DFT results

Calculations on the reaction Ir(MeCp)(cod)* → Ir(cyclo[C(CH2)CHCHCHCH])(cod)* + H* on Ir(111) precovered with 5.6 CO per nm² (1.61 nm² cell, cod: 1,5-cyclooctadiene) with harmonic transition-state theory on RPBE//rev-vdW-DF2 (remark: any barrier to entering the layer is left out; may be too fast, as any rise to the separated fragments isn't counted) yield a log10(reaction probability per collision from the gas) at 300 °C, site blocking by the layer ignored of -22.1. With HSE06-D3(BJ)//r2SCAN+rVV10, we obtain for the etch step *TiF + *O + HF(g) + HF(g) → *TiF-F + *O-H + HF(g), where F is shared with Ti (HF splitting its H-F bond over TiF and O, with a second HF as the proton's relay) on fluorinated TiO2(101) (anatase) bearing 5.2 terminal F/nm² and 5.2 bridging F/nm² (at a site with one Ti that starts bonded to O at 1.86, O at 1.93, O at 1.93, O at 1.96, O at 2.00 and F at 1.98 Å, 1.16 nm² cell) a calculated electronic band gap of the thin slab prior to the step, with surface states included of 4.07 eV, an E_HOMO − E_vac of the slab before reaction of -10.55 eV, a lowest unoccupied level of the slab relative to the vacuum level before reaction of -6.48 eV, a calculated Eg (thin slab with surface states, after the step, any gaseous product desorbed) of 4.08 eV, an E_HOMO − E_vac of the slab (after the step, any gaseous product desorbed) of -10.43 eV and a lowest unoccupied eigenvalue of the reacted slab, referenced to the vacuum level, with no gas-phase products present of -6.35 eV. Calculations on the fluorine-on-oxygen substitutional defect in amorphous indium-gallium-zinc oxide (In:Ga:Zn molar ratio of 5:1:3) (at an O site originally bonded to Zn at 1.91 Å, Zn at 1.98 Å, In at 2.29 Å, In at 2.50 Å) with HSE06 (relaxed in HSE06) (remark: a learned potential made the glass; not checked against measurements; one site in one model; includes a lasting rearrangement of the glass) yield a Fermi level, counted upwards from the conduction band minimum, at which the ion takes two electrons and parts into a neutral O vacancy and a distant ion (charge +1) of 1.32 eV. With ωB97M-V//ωB97X-D3(BJ), we obtain for gaseous TiCl3(NSi2H6) (name: trichloro(disilylamido)titanium) (remark: not checked against measurements; unsure, as CCSD(T) disagrees) an AEA of 2.75 eV and a first VDE of the corresponding monoanion of 3.29 eV. Calculations on an O atom (bonded to 1 C at 1.24 Å and 1 In at 2.28 Å with an angle of 128°; bonded to the added C; 1.5 Å into the amorphous InGaZn4O7 from the interface) at C on O's site with added H (charge +7; 2.8 Å into the amorphous InGaZn4O7 from the interface) in a stack of non-crystalline Al2O3 layer over a non-crystalline InGaZn4O7 underlayer with r2SCAN ΔSCF on HSE06 geometries (remark: atoms' shifts narrowly missed their lab check; one small model of the interface; includes a wider rearrangement of the stack; an unsure alignment; atoms move off their sites) yield a defect-induced shift in the O 1s binding energy of the same atom of 2.37 eV. Calculations on Ge on Si's site next to interstitial Cu in alpha-quartz SiO2 (space group P3221) (charge +2, spin 1/2, about C1 symmetry, nucleus: O with 2 Si at 1.68 to 1.69 Å and 1 Cu at 1.90 Å, 1.9 Å from the atom with the most spin) with r2SCAN on HSE06 geometries (remark: in a test radical the isotropic part was over 25% off the all-electron value) yield a ¹⁷O isotropic hyperfine coupling constant of -30.8 MHz and a ¹⁷O dipolar hyperfine coupling T (A∥ = a_iso + 2T) of -12.2 MHz. Calculations on dissolved Pd in RhSi (space group Pnma) (rich limits set by the pure elements or spontaneous vacancies, ignoring other compounds) with RPBE on r2SCAN geometries (remark: the same calculation in r2SCAN missed its lab check) yield an activation energy for Si-vacancy-mediated diffusion at equilibrium under Rh-rich conditions, referenced to the most stable site of 2.16 eV and a Q (V_Si mechanism, equilibrium, Si-rich, from the most stable site) of 6.90 eV. Calculations on the band of the antisymmetric Mo-F stretch of F bonded to Mo (one mode per cell) at the reacting site after the step MoF6 → MoF5* + F* on bare α-Al2O3(0001) (1.4 nm² cell) with DFT (PBEsol) (remark: such values missed their lab check in r2SCAN+rVV10; the product may have lower forms; less sure, as it couples to atoms that were held) yield a band position (harmonic approximation) of 622 cm-1. Calculations on Ag on Si's site in 4H-SiC (space group P63mc) (4H polytype, charge -2, spin 1/2, on the hexagonal site of Si, about C1 symmetry, nucleus: C with 4 Si at 1.87 to 1.90 Å, 2.91 Å from the atom with the most spin) with HSE06 hybrid DFT yield an isotropic ¹³C hyperfine coupling constant of 12.9 MHz, a b(¹³C) (where A∥ = a + 2b) of 5.62 MHz, a ∫(ρ↑ − ρ↓) dV over the atom's Voronoi cell of 0.048 electrons, a site-projected net spin of s character (PAW sphere) of 0.003 electrons and an atomic p spin population ρp (PAW sphere) of 0.030 electrons. With HSE06 hybrid DFT, we obtain for interstitial H near the interface of Si3N4 on the polar faces of Al0.25Ga0.75N (5.7 Å into the amorphous Si3N4 from interface 2, the N face, (000-1), of Al0.25Ga0.75N against Si3N4, bonded to 1 N at charge +1, bonded to 1 Si at charge -1) (remark: one site in one model) a net magnetic moment (spin only) in charge state +1 of 0.00 Bohr magnetons, a closest-neighbor bond length of the H atom, to N, charge state +1 of 1.020 Å and a q_IAO(H), charge state +1 of 0.31 e. Calculations on the etch step H(g) → H (on the site's neighbour Si), with the surface's Ge-Si parted (the first reaction of H• near the Si-Si back bond of (*GeH)(*Si)2SiH) on Si0.5Ge0.5(100)-(2×1), with one H on each dimer atom (near the site: one Si that starts bonded to Si at 2.35, Ge at 2.38, Ge at 2.40 and Ge at 2.41 Å, 1.22 nm² cell) with HSE06-D3(BJ)//r2SCAN+rVV10 (remark: its k-points omit Γ, so the gap may be too wide; one random arrangement of the alloy) yield a calculated electronic band gap of the thin slab prior to the step, with surface states included of 2.07 eV, an E_HOMO − E_vac of the slab before reaction of -5.27 eV, a lowest unoccupied level of the slab relative to the vacuum level before reaction of -3.20 eV and a calculated thin-slab band gap including surface states with the products adsorbed of 0.81 eV. Calculations on a threefold-coordinated As with a dangling bond, bonded to one As, one Ga and one In, near the interface of Al2O3 on the As-terminated In0.5Ga0.5As(001) surface (1.3 Å into the In0.5Ga0.5As from interface 1, the upper As-terminated (001) face of In0.5Ga0.5As against Al2O3, total charge 0, reaction: As-H + NH3 → As-NH2 + H2) with RPBE + transition-state theory with a kT/h prefactor (remark: one path at one site in one model; may include a change elsewhere in the stack; not checked against measurements) yield a log10 of the forward rate constant (s⁻¹) from the ZPE-corrected barrier at 125 °C of -8.9, a log10 of the forward rate constant (s⁻¹) from the ZPE-corrected barrier at 400 °C of 0.3, a log10 of the reverse-reaction rate per second with zero-point vibrational energy correction, 125 °C of 0.3 and a log10 of the reverse-reaction rate per second with zero-point vibrational energy correction, 400 °C of 5.7.